Simulation summary

| Compound | Symmetry | System | Functional | Remark | Result |
|---|---|---|---|---|---|
| Cd1 Hg2 | I4/mmm | relaxed using the r2SCAN functional | LAK | the lattice has imaginary phonons at 295 K in one or more functionals | ρ₀λ product along a (constant mean free path approximation) 13.4 ×10⁻¹⁶ Ω m²; ρλ along the c axis at constant λ 9.49 ×10⁻¹⁶ Ω m²; resistivity-mean free path product ρλ in the constant-λ approximation (from the orientationally averaged conductivity) 11.8 ×10⁻¹⁶ Ω m² |
| amorphous In-Ga-Zn oxide (In:Ga:Zn = 1:3:6) | - | Ga atom (neighbours O at 1.84, 1.86 and 1.90 Å; H at 1.53 Å; nearest metal Zn at 2.99 Å; 1.53 Å from the defect) at an O vacancy holding two H (charge 0; as two H on metals; the missing O was bonded to 1 In, 1 Ga and 1 Zn; nearest metals Ga at 2.2 Å, Zn at 2.2 Å, In at 2.3 Å, Zn at 3.3 Å and Zn at 3.5 Å) | HSE06 ΔSCF on r²SCAN geometries | not checked against measurements; a learned potential made the glass | Ga 2p core-level shift (CLS) from the mean Ga binding energy in the pristine film -0.29 eV |
| amorphous InGaZnO₄ (a-InGaZnO₄) | - | O atom (bonded to 1 In, 1 Ga and 1 Zn; 3.62 Å from the defect) at an O vacancy holding one H (charge -1; as H on metal; the missing O was bonded to 2 In and 1 Ga; nearest metals In at 1.9 Å, In at 2.5 Å, Ga at 3.1 Å, Ga at 3.7 Å and Ga at 3.8 Å) | HSE06 on r²SCAN geometries | such values missed their lab check; a learned potential made the glass; it may ionize in a larger cell; metals trap two of the electrons, and in HSE06 such forms are almost never as stable as charge +1 | C_Q(¹⁷O) 6.02 MHz |
| O in place of one N atom 4.8 Å below the N-terminated ε-TaN(10-11) surface | - | - | r²SCAN+rVV10 on rescaled rev-vdW-DF2 geometries | the same calculation in rev-vdW-DF2 missed its lab check on pure metals | substitution energy (O taken from gaseous H2O minus H2, N returned to gaseous NH3 minus 3/2 H2) 0.42 eV |
| otherwise uncovered silicon (001) surface with 2×1 periodicity | - | reaction GeH2* → Ge* + H2(g) (elimination from an adsorbed fragment; the group's H leaves with one of its own H atoms) bridging the two atoms of one dimer (Si and Si), cell cross-section 2.36 nm² parallel to the surface | RPBE//r²SCAN+rVV10 | not checked against measurements | reaction energy including product desorption 0.56 eV |
| (2×2)-O_hcp/Ru(0001) at θ_O = 0.25 | - | surface Ru atom (bonded to 9 Ru, and to C of the adsorbate; 1.1 Å below the adsorbate-free surface's top heavy atom) beside reacted W(CO)6 (split into C5O5W (on Ru) and CO (on Ru)), at a coverage of 0.99/nm² | r²SCAN ΔSCF on r²SCAN+rVV10 geometries | its lab check passed, but had no case like this; other products may be lower | Ru 3d5/2 XPS peak position on a Fermi-referenced binding-energy scale calibrated with one measured line 279.80 eV; Ru 3d5/2 core-level shift with respect to the substrate line -0.19 eV; Ru 3d5/2 CLS in the initial-state approximation, relative to the substrate peak -0.32 eV; Ru 3d5/2 XPS shift due to final-state effects, measured from the substrate's own peak 0.13 eV |
| amorphous Ga₂O₃ (a-Ga₂O₃) | - | Ga atom (bonded to 4 O; 2.88 Å from the defect) at interstitial H (charge -1; as H on metal; nearest metals Ga at 1.6 Å, Ga at 2.4 Å, Ga at 2.6 Å, Ga at 2.9 Å and Ga at 2.9 Å) | r2SCAN meta-GGA | such values missed their lab check; a learned potential made the glass; the structure isn't a minimum in HSE06; usually not the lowest form at this charge | C_Q(⁷¹Ga) -21.5 MHz; asymmetry parameter of the nuclear quadrupole interaction 0.79 |
| product complex (PC) for the ligand exchange AlH(CH₃)₂(g) + SiH₂I₂(g) → Al(CH₃)₂I(g) + SiH₃I(g) | - | S = 0 | PW6B95-D3(BJ)//ωB97X-D3(BJ) | not checked against measurements | relative enthalpy ΔH at 298 K (isolated reactants taken as zero) -120.5 kJ/mol |
| rutile SnO2 | P42/mnm | vacancy of Sn next to interstitial H, charge -2, spin 1/2, about C1 symmetry, nucleus: Sn with 6 O at 1.94 to 2.13 Å, 2.1 Å from the atom with the most spin | r²SCAN on HSE06 geometries | the isotropic part lacks core polarization | isotropic ¹¹⁹Sn hyperfine coupling constant A_iso 172 MHz; anisotropic ¹¹⁹Sn hyperfine coupling constant b (A∥ = a + 2b) 6.10 MHz |
| gaseous TaCl2(OH) | - | name: dichloro(hydroxo)tantalum | r²SCAN-D4//ωB97X-D3(BJ) | not checked against measurements; a ground state's spin is unsure | IE_v 7.16 eV; adiabatic ionisation energy 7.06 eV; electron affinity (vertical) 0.51 eV; adiabatic electron affinity (EA_a) 0.87 eV |
| polar orthorhombic HfO₂ | Pca2₁ | hydrogen–nitrogen defect pair (Hᵢ–N_O), lowest-energy configuration for each charge state | DD-r²SCAN | not checked against measurements | minimum principal component of the elastic dipole tensor, charge state +2, Fermi level at the valence band maximum (positive for expansion) 4.8 eV; intermediate principal double-force moment of the defect (elastic dipole, positive = expansive), charge +2, Fermi level at the top of the valence band 8.5 eV; largest principal value of the elastic dipole tensor in charge state +2 with the Fermi level at the VBM (positive for lattice expansion) 15.2 eV |
| gas-phase reaction SnMe3Et → SnMe3 + Et | - | - | a collision-limit estimate on CCSD(T)//PBE0-D3(BJ) | not checked against measurements | log10 of an upper bound on the high-pressure rate constant in s⁻¹ at 200 °C -11.3; log10 of an upper bound on the high-pressure rate constant in s⁻¹ at 300 °C -5.9; log10 of an upper bound on the high-pressure rate constant in s⁻¹ at 400 °C -2.2 |
| zinc-doped HfO₂ in the polar Pca2_1 phase, Zn on 9.38% of cation sites with compensating V_O on 4.69% of O sites | - | relaxed lattice parameters and positions (zero stress), one Hf₂₉Zn₃O₆₁ SQS, no configurational averaging | DFT-LDA | - | mean static dielectric constant at fixed strain 22.5; ε_11^S (static, a = long axis) 19.6; b-axis static k value at fixed strain 23.6; static dielectric constant along the polar c axis at fixed strain 24.3 |
| gas-phase dissociative ionization e⁻ + SiI(NMe2)2 → Si(NMe2)2 + I⁺ + 2 e⁻ | - | - | B2GP-PLYP-D3(BJ)//ωB97X-D3(BJ) | not checked against measurements | thermochemical threshold E_th(0 K) 11.82 eV |
| B-doped wurtzite AlN (16.7% of cations replaced), dopants in full columns along [0001] | - | σ = 0, Al₄₀B₈N₄₈ cell, uniform +P → layered hexagonal → −P switching | DFT (PBEsol) | not checked against measurements | energy barrier for polarization reversal 357.8 meV per formula unit; ΔE between final and initial polarization states, E_final − E_initial, with dopants kept on their original sites 0.0 meV per formula unit |
| Si₄O₅N₂ on (001) silicon | - | Si atom (bonded to 1 O at 1.65 Å and 3 Si at 2.32 to 2.36 Å; 3.7 Å from the defect's centre; 2.5 Å into the Si from the interface) at an N vacancy (charge 0; spin moment 1 μB; 1.0 Å into the amorphous Si4O5N2 from the interface) in a stack | HSE06 ΔSCF | atoms' shifts narrowly missed their lab check; one small model of the interface; the mean of any spin-split line; atoms move off their sites; the frozen core made Si's shifts 12% too large in test molecules | Si 2p XPS chemical shift from the mean binding energy inside the defect-free silicon 0.44 eV |
| clean (110) facet of Mo | - | reaction [C4H9S]* + Mo(C6H6)2 → [C4H9S]Mo(C6H6)* + C6H6 at a full inhibitor layer of butanethiol (bound by BuSH → C4H9S* + ½ H2; 5.9 per nm²), at a gas pressure of 10 Pa, in a 1.54 nm² simulation cell | transition-state theory on r²SCAN+rVV10 | not checked against measurements; a structure isn't fully relaxed; from a constrained structure, not a true saddle; with estimated vibrations | log10 of the attempt frequency for reaction from the adsorbed state in s⁻¹ at 250 °C 11.8; base-10 logarithm of the unimolecular rate constant from the adsorbed state in s⁻¹ at 250 °C -51.7 |
| polycrystalline CsCl-type RuAl interconnect with a 1 nm non-conducting liner | - | aspect ratio 2, 295 K, diffuse walls, grain length = line width | r²SCAN + a Boltzmann-Landauer line model | not checked against measurements; some of the line model's inputs missed their lab checks; the comparison may favor copper; the grain boundaries' resistance may not be converged; a grain boundary is taken without spin, though a magnetic state lies lower; another form of a grain boundary would change it | R/R_Cu for a Cu reference with 1 nm liner at 10 nm trench width 3.15; R/R_Cu for a Cu reference with 1 nm liner at 20 nm trench width 3.25; R/R_Cu for a Cu reference with 1 nm liner at 50 nm trench width 3.53 |
| gaseous IrOCl2⁻ | - | triplet, anion of: dichlorooxoiridium | ωB97X-D3(BJ) | - | harmonic vibrational wavenumber (mode 1 of 6, in increasing order) 98 cm⁻¹; harmonic vibrational wavenumber (mode 2 of 6, in increasing order) 102 cm⁻¹; harmonic vibrational wavenumber (mode 3 of 6, in increasing order) 122 cm⁻¹; harmonic vibrational wavenumber (mode 4 of 6, in increasing order) 321 cm⁻¹; harmonic vibrational wavenumber (mode 5 of 6, in increasing order) 329 cm⁻¹; harmonic vibrational wavenumber (mode 6 of 6, in increasing order) 979 cm⁻¹ |
| amorphous In-Ga-Zn oxide (In:Ga:Zn = 1:2:1) | - | O atom (bonded to 1 In, 1 Ga and 1 Zn; to 2 In, 1 Ga and 1 Zn without the defect; 3.75 Å from the defect) at an O vacancy (charge 0; the missing O was bonded to 1 In and 2 Ga; nearest metals In at 1.6 Å, Ga at 1.7 Å, Ga at 2.9 Å, In at 3.1 Å and Zn at 3.4 Å) | HSE06 on r²SCAN geometries | such values missed their lab check; a learned potential made the glass; includes a lasting rearrangement of the glass; the sign means little, as η is near 1 | C_Q(¹⁷O) 2.56 MHz |
| aqueous conversion of [Ti(C7H5O2)(OH)3(H2O)2] (distorted octahedral, singlet, ligand bound by 1 carboxyl O) to [Ti(C7H5O2)(OH)3(H2O)] (octahedral, singlet, ligand bound by 2 carboxyl O) | - | balanced by liquid water; ligand, in any protonation state: benzoate | LC-ωPBE-D3(BJ)/SMD//B3LYP-D4 with no outer waters | not checked against measurements | standard-state Gibbs free energy change (25 °C) -8.4 kJ/mol |
| Cu₂O(100) model of the Cu native oxide, with 5.6 bridging OH sites per nm² | - | reaction RuO4 → RuO3* + O*, cell footprint 1.43 nm² | optB88-vdW//r²SCAN+rVV10 | r2SCAN+rVV10 missed its lab check on barriers; a lower path may exist; a spin crossing wasn't calculated; a structure isn't fully relaxed; an electron probably moves on adsorption; its electronic state is in doubt | barrier height measured from the adsorbed state 1.11 eV |
| amorphous SiO2 with 4.1 OH per nm² | - | reaction [C5H8O2]H* + RuO4 → [C5H8O2]ORuO2(OH)* at a full inhibitor layer of pivalic acid (bound by tBuCOOH + OH* → C5H9O2* + H2O; 2.8 per nm²), less one molecule per cell,, 1.45 nm² cell | r²SCAN+rVV10 | one patch of a glass that a learned potential made; the slab has a lower form | Bader atomic charge of the C atom taking part in the reaction, at the transition state -0.11 e; Bader atomic charge of the H atom taking part in the reaction, at the transition state 0.43 e |
| N DB with two Si back bonds near the Si₃N₄/GaN interfaces on the polar faces | - | depth 3.3 Å in a-Si₃N₄ from interface 1 with the Ga face (0001) of GaN | HSE06 hybrid DFT | one site in one model; one charge is only metastable; the glass itself may hold the carrier; this method missed its lab check; includes rebonding | mass-weighted atomic displacement on charge capture or emission, ΔQ (+1/0) 5.3 amu^½ Å |